- Ca2MgAg3 intermetallic (space group P-3m1), substitutional tantalum on the calcium site (Ta_{Ca}) (site 2 of 3), site fraction 1/12: HSE substitution energy 2.50 eV
- zirconium telluride (ZrTe2) (space group P6_3mc), substitutional antimony on the tellurium site (Sb_{Te}) (site 2 of 2), site fraction 1/16: DFT-LDA (remark: doubtful: it includes the strain energy of another functional's geometry) substitution energy 1.17 eV
- magnesium rhodium germanide (Mg3Rh3Ge) (space group R-3m), substitutional indium on the magnesium site (In_{Mg}), site fraction 1/12: GGA-PBEsol substitution energy 0.25 eV
- strontium calcium tin oxide (SrCa3Sn4O12) (space group Pm), substitutional aluminum on the tin site (Al_{Sn}) (site 2 of 2), site fraction 1/8: vdW-DF2 (remark: doubtful: it includes the strain energy of another functional's geometry) substitution energy -2.08 eV
- MgPd9Zn2 (space group P4/mmm), Al substituting for Zn, 1 in 8: PET-MAD-S 1.6 (machine-learned potential) substitution energy -1.05 eV
- manganese gallium oxide (MnGa2O4) (space group I-4), substitutional tin on the gallium site (Sn_{Ga}) (site 2 of 2), site fraction 1/10: HSE (remark: doubtful: it includes the strain energy of another functional's geometry) substitution energy 2.93 eV
- titanite-type CaGe2O5 (space group C2/c), Ir substituting for Ca, 1 in 4: HSE substitution energy 8.58 eV
- kyanite (Al2SiO5) (space group P-1), Mg substituting for Al (site 2 of 4), 1 in 8: r²SCAN substitution energy 3.71 eV
- Ni3Pt5Ge7Si (space group Pm), substitutional aluminum on the germanium site (Al_{Ge}) (site 7 of 7), site fraction 1/21: optB88-vdW (remark: doubtful: it includes the strain energy of another functional's geometry) substitution energy -1.01 eV
- BiSrO2Br (space group P2_1/m), substitutional antimony on the bismuth site (Sb_{Bi}), site fraction 1/6: GGA-PBEsol substitution energy -0.26 eV
- cesium lithium thallium chloride (Cs2LiTlCl6) (space group Fm-3m), substitutional lead on the lithium site (Pb_{Li}), site fraction 1/4: MACE-MPA-0 (machine-learned potential) substitution energy 1.00 eV
- zirconium niobium molybdenum nitride (Zr3Nb2MoN6) (space group P3m1), substitutional tantalum on the niobium site (Ta_{Nb}) (site 2 of 2), site fraction 1/8: optPBE-vdW (remark: doubtful: it includes the strain energy of another functional's geometry) substitution energy 0.13 eV
- V3W intermetallic (space group P4/mmm), substitutional molybdenum on the tungsten site (Mo_{W}), site fraction 1/8: GGA-PBEsol substitution energy -0.10 eV
- gallium telluride (Ga2Te3) (space group I4_1md), substitutional silicon on the gallium site (Si_{Ga}), site fraction 1/12: r²SCAN+D3(BJ)-ATM (remark: doubtful: it includes the strain energy of another functional's geometry) substitution energy 1.75 eV
- TiV5Sn2 intermetallic (space group P-4m2), substitutional aluminum on the tin site (Al_{Sn}), site fraction 1/8: r²SCAN substitution energy -0.14 eV
- strontium calcium copper arsenide (SrCaCu2As2) (space group P-3m1), substitutional tellurium on the arsenic site (Te_{As}), site fraction 1/8: AM05 (remark: doubtful: it includes the strain energy of another functional's geometry) substitution energy 0.48 eV
- B2 RuTi, substitutional arsenic on the ruthenium site (As_{Ru}), site fraction 1/16: HSE substitution energy 2.42 eV
- Ag3Al5 intermetallic (space group P-4m2), substitutional cadmium on the silver site (Cd_{Ag}) (next to 4 Ag and 8 Al), site fraction 1/12: r²SCAN substitution energy 0.40 eV
- tin oxide (Sn3O4) (space group P2_1/c), substitutional iridium on the tin site (Ir_{Sn}) (6-fold site), site fraction 1/12: MS0 (remark: doubtful: it includes the strain energy of another functional's geometry) substitution energy 3.98 eV
- Hf5C4N (space group C2/m), substitutional titanium on the hafnium site (Ti_{Hf}) (site 1 of 3), site fraction 1/15: MACE-MPA-0 (machine-learned potential) substitution energy 0.64 eV
- beta-ZrSi (space group Cmcm), Mn substituting for Si, 1 in 12: r²SCAN+rVV10 substitution energy 1.87 eV
- Mg3Ru2Ga3 (space group P-62m), Ni substituting for Ru, 1 in 6: HSE substitution energy 0.21 eV
- Mg3BN3 (space group P6_3/mmc), substitutional palladium on the boron site (Pd_{B}), site fraction 1/8: PET-OMat-S (machine-learned potential) substitution energy 5.12 eV
- La5P4S (space group C2/m), B substituting for P (site 1 of 2), 1 in 12: r²SCAN substitution energy 4.59 eV